| crystal | space group | system | functional | work function φ [eV] |
|---|---|---|---|---|
| Cu2Al | Cmcm | (001) surface | DFT-r2SCAN | 4.8 |
| Y₂AlGe₃ | No. 62 | (100) slab | DFT-r2SCAN | 4.1 |
| Zr2Nb2C3N | R-3m | (01-18) surface | DFT-r2SCAN | 3.1 |
| Sc2GeS | R-3m | (10-14) surface | DFT-r2SCAN | 4.0 |
| ThMg | No. 129 | (102) slab | DFT-r2SCAN | 3.6 |
| ScNiGe | No. 62 | (100) slab, spin-paired calculation | DFT-r2SCAN | 2.7 |
| SrPd₂As₂ | No. 139 | (105) slab | DFT-r2SCAN | 3.3 |
| ScTaOs₂ | No. 225 | (331) slab | DFT-r2SCAN | 4.1 |